DFT results

Ga2SeS4 in I4/m | PET-MAD-S 1.6 (machine-learned potential) (remark: doubtful: the cell and its end members may not have kept one structure) | ΔE_mix vs. I4/m Ga₂Se₅ and I4/m Ga₂S₅: -79.07 meV/atom